| Formula | Symmetry | System | Method | Remark | Result |
|---|---|---|---|---|---|
| ZnPt3O7 | R-3 | temperature: 300 | Boltzmann equation in r²SCAN | - | mean lattice thermal conductivity at 300 K by the Boltzmann equation in r2SCAN 48.83 W/(m K); lattice thermal conductivity in r2SCAN at 300 K in the worst direction 7.78 W/(m K); ratio of the lattice thermal conductivity in r2SCAN at 300 K in the best direction to that in the worst 8.9; mean width of the phonons, as a share of their frequency, in r2SCAN at 300 K 0.5 %; share of the lattice thermal conductivity that is tunnelling between modes at 300 K by the Boltzmann equation in r2SCAN 1.00 % |
| trigonal MgAs2O6 | P-31m | temperature: 300 | Boltzmann equation in r²SCAN | - | mean lattice thermal conductivity at 300 K by the Boltzmann equation in r2SCAN 19.67 W/(m K); lattice thermal conductivity in its worst direction at 300 K by the Boltzmann equation in r2SCAN 9.38 W/(m K); ratio of the best direction's lattice thermal conductivity to the worst's at 300 K by the Boltzmann equation in r2SCAN 2.64; mean width of the phonons, as a share of their frequency, at 300 K by the Boltzmann equation in r2SCAN 0.89 %; share of the lattice thermal conductivity that is tunnelling between modes at 300 K by the Boltzmann equation in r2SCAN 1.44 % |
| monoclinic K2NaAgAl4S8 | P2_1/c | temperature: 300 | Boltzmann equation in r²SCAN+rVV10 | - | mean lattice thermal conductivity at 300 K by the Boltzmann equation in r2SCAN 0.74 W/(m K); lattice thermal conductivity in its worst direction at 300 K by the Boltzmann equation in r2SCAN 0.58 W/(m K); ratio of the best direction's lattice thermal conductivity to the worst's at 300 K by the Boltzmann equation in r2SCAN 1.42; mean width of the phonons, as a share of their frequency, in r2SCAN with dispersion forces at 300 K 4.8 %; share of the lattice thermal conductivity that is tunnelling between modes in r2SCAN with dispersion forces at 300 K 58 % |
| CsSrAsSe4 | P212121 | temperature: 300 | Boltzmann equation in r²SCAN+rVV10 | - | mean lattice thermal conductivity at 300 K by the Boltzmann equation in r2SCAN 0.37 W/(m K); lattice thermal conductivity in its worst direction at 300 K by the Boltzmann equation in r2SCAN 0.25 W/(m K); ratio of the best direction's lattice thermal conductivity to the worst's at 300 K by the Boltzmann equation in r2SCAN 2.08; mean width of the phonons, as a share of their frequency, in r2SCAN with dispersion forces at 300 K 4.6 %; share of the lattice thermal conductivity that is tunnelling between modes in r2SCAN with dispersion forces at 300 K 36 % |
| Tl2PdSe2 | Pbam | temperature: 300 | Boltzmann equation in r²SCAN | without scattering by electrons | mean lattice thermal conductivity at 300 K by the Boltzmann equation in r2SCAN 0.55 W/(m K); lattice thermal conductivity in its worst direction at 300 K by the Boltzmann equation in r2SCAN 0.31 W/(m K); ratio of the best direction's lattice thermal conductivity to the worst's at 300 K by the Boltzmann equation in r2SCAN 3.21 |
| orthorhombic ordered Mg0.5Cd0.5Sb2 | F222 | temperature: 300 | Boltzmann equation in r²SCAN+rVV10 | - | mean lattice thermal conductivity at 300 K by the Boltzmann equation in r2SCAN 2.37 W/(m K); lattice thermal conductivity in its worst direction at 300 K by the Boltzmann equation in r2SCAN 1.71 W/(m K); ratio of the best direction's lattice thermal conductivity to the worst's at 300 K by the Boltzmann equation in r2SCAN 1.70; mean width of the phonons, as a share of their frequency, at 300 K by the Boltzmann equation in r2SCAN 1.53 %; share of the lattice thermal conductivity that is tunnelling between modes at 300 K by the Boltzmann equation in r2SCAN 2.27 % |
| orthorhombic SrLaAgTe3 | Pnma | temperature: 300 | Boltzmann equation in r²SCAN+rVV10 | - | mean lattice thermal conductivity at 300 K by the Boltzmann equation in r2SCAN 1.05 W/(m K); lattice thermal conductivity in its worst direction at 300 K by the Boltzmann equation in r2SCAN 0.73 W/(m K); ratio of the best direction's lattice thermal conductivity to the worst's at 300 K by the Boltzmann equation in r2SCAN 2.02; mean width of the phonons, as a share of their frequency, in r2SCAN with dispersion forces at 300 K 2.5 %; share of the lattice thermal conductivity that is tunnelling between modes in r2SCAN with dispersion forces at 300 K 14 % |
| trigonal SnMoO2S2 | P3m1 | temperature: 300 | Boltzmann equation in r²SCAN+rVV10 | - | mean lattice thermal conductivity at 300 K by the Boltzmann equation in r2SCAN 45.99 W/(m K); lattice thermal conductivity in r2SCAN with dispersion forces at 300 K in the worst direction 1.77 W/(m K); ratio of the best direction's lattice thermal conductivity to the worst's at 300 K by the Boltzmann equation in r2SCAN 38.54; mean width of the phonons, as a share of their frequency, in r2SCAN with dispersion forces at 300 K 0.6 %; share of the lattice thermal conductivity that is tunnelling between modes at 300 K by the Boltzmann equation in r2SCAN 0.00 % |